First-principles data

Within RPBE//rev-vdW-DF2, Ru(Me-amd)(CO)2 adsorbed on Ru(10-15) (Me-amd: N,N'-dimethylacetamidinate) (remark: the same calculation in rev-vdW-DF2 missed its lab check) is found to have a formation energy with Ru(s), CH4(g), NH3(g), H2O(g) and H2(g) as reference species of 7.26 eV.